Crystal	Space group	Theory	Result
C28H24N6	P-1	r2SCAN+rVV10	mean net atomic charge of C from Bader analysis 0.22 e; mean net atomic charge of H from Bader analysis 0.06 e; mean net atomic charge of N from Bader analysis -1.28 e
Hf4Ni2AsP	Pm	DFT-r2SCAN	mean net atomic charge of Hf from Bader analysis 1.52 e; mean net atomic charge of Ni from Bader analysis -1.43 e; mean net atomic charge of As from Bader analysis -1.55 e; mean net atomic charge of P from Bader analysis -1.69 e
Ba2SrNpO6	P2_1/c	r2SCAN+U	mean net atomic charge of Ba from Bader analysis 1.58 e; mean net atomic charge of Sr from Bader analysis 1.60 e; mean net atomic charge of Np from Bader analysis 2.77 e; mean net atomic charge of O from Bader analysis -1.26 e
Ti2Pd2InBi	I-42d	DFT-r2SCAN	mean net atomic charge of Ti from Bader analysis 1.43 e; mean net atomic charge of Pd from Bader analysis -1.36 e; mean net atomic charge of In from Bader analysis 0.09 e; mean net atomic charge of Bi from Bader analysis -0.22 e
Ta15Ru	Pm-3m	DFT-r2SCAN	mean net atomic charge of Ta from Bader analysis 0.09 e; mean net atomic charge of Ru from Bader analysis -1.39 e
RbAgB2Cl8	R-3	r2SCAN+rVV10	mean net atomic charge of Rb from Bader analysis 0.88 e; mean net atomic charge of Ag from Bader analysis 0.66 e; mean net atomic charge of B from Bader analysis 2.04 e; mean net atomic charge of Cl from Bader analysis -0.70 e
Zr4IrPd	P4/mcc	DFT-r2SCAN	mean net atomic charge of Zr from Bader analysis 0.97 e; mean net atomic charge of Ir from Bader analysis -2.24 e; mean net atomic charge of Pd from Bader analysis -1.65 e
Ag2(SO4)F	C2	r2SCAN+rVV10	mean net atomic charge of Ag from Bader analysis 0.97 e; mean net atomic charge of S from Bader analysis 4.03 e; mean net atomic charge of O from Bader analysis -1.32 e; mean net atomic charge of F from Bader analysis -0.67 e
K8PbTe6	I-42m	r2SCAN+rVV10	mean net atomic charge of K from Bader analysis 0.77 e; mean net atomic charge of Pb from Bader analysis 0.62 e; mean net atomic charge of Te from Bader analysis -1.14 e
SrCa2CdBr8	P2/m	r2SCAN+rVV10	mean net atomic charge of Sr from Bader analysis 1.60 e; mean net atomic charge of Ca from Bader analysis 1.57 e; mean net atomic charge of Cd from Bader analysis 1.13 e; mean net atomic charge of Br from Bader analysis -0.73 e
LaPtCu2Ga2	Cmmm	DFT-r2SCAN	mean net atomic charge of La from Bader analysis 1.55 e; mean net atomic charge of Pt from Bader analysis -1.26 e; mean net atomic charge of Cu from Bader analysis -0.27 e; mean net atomic charge of Ga from Bader analysis 0.12 e
La2Ni2AsP	P-6m2	DFT-r2SCAN	mean net atomic charge of La from Bader analysis 1.55 e; mean net atomic charge of Ni from Bader analysis -0.35 e; mean net atomic charge of As from Bader analysis -1.13 e; mean net atomic charge of P from Bader analysis -1.27 e
BaMg7Zn5	Imm2	DFT-r2SCAN	mean net atomic charge of Ba from Bader analysis 0.91 e; mean net atomic charge of Zn from Bader analysis -1.63 e
Hf4NiCuP2	Pm	DFT-r2SCAN	mean net atomic charge of Hf from Bader analysis 1.50 e; mean net atomic charge of Ni from Bader analysis -1.39 e; mean net atomic charge of Cu from Bader analysis -1.24 e; mean net atomic charge of P from Bader analysis -1.68 e
Sr2Au4Zn3Bi	P-4m2	DFT-r2SCAN	mean net atomic charge of Sr from Bader analysis 1.47 e; mean net atomic charge of Au from Bader analysis -0.96 e; mean net atomic charge of Zn from Bader analysis 0.29 e; mean net atomic charge of Bi from Bader analysis 0.01 e
VMnFe2	P4/mmm	DFT-r2SCAN	mean net atomic charge of V from Bader analysis 0.82 e; mean net atomic charge of Mn from Bader analysis 0.13 e; mean net atomic charge of Fe from Bader analysis -0.48 e